r2SCAN+U gives Mo₇O₅₆P₁₆Ti (space group P1̄, #2) an atomic volume of 13 Å³/atom.

PBEsol gives Mg6Ir (space group Cmcm) an atomic volume of 20 Å³/atom.